## Cs2Ba3Cu2Sb2S10 [C2/m]
r²SCAN+rVV10 results
frequency of the highest phonon mode: 426 cm⁻¹
centroid of the phonon DOS: 156 cm⁻¹
Debye temperature from the mean phonon frequency: 299 K
widest phononic band gap: 59 cm⁻¹
vibrational zero-point energy: 29.0 meV atom⁻¹
specific isochoric heat capacity cv at T = 298 K: 0.325 kJ/(kg K)

## Na4TiO4 [P-1]
DFT-r2SCAN results
frequency of the highest phonon mode: 810 cm⁻¹
highest long-wavelength LO phonon frequency ωLO: 810 cm⁻¹
centroid of the phonon DOS: 307 cm⁻¹
Debye temperature from the mean phonon frequency: 588 K
widest phononic band gap: 249 cm⁻¹
vibrational zero-point energy: 57.0 meV atom⁻¹